Computed values

formula, space group, system, functional, remark, result
α-quartz SiO2, P3221, "Al on Si's site next to interstitial H, charge 0, C1 symmetry", PBEsol at r2SCAN's lattice, -, H–O bond length at the defect 0.996 Å; H···O distance from the defect H atom to the nearest acceptor it points toward 2.096 Å
*MoF4 → *MoF3 + *F on Mo3Si(110) (Si-terminated), -, -, rev-vdW-DF2, this method missed its lab check; a bond is so stretched that an adsorbate may be little more than its pieces, activation barrier relative to the adsorbed reactant 0.13 eV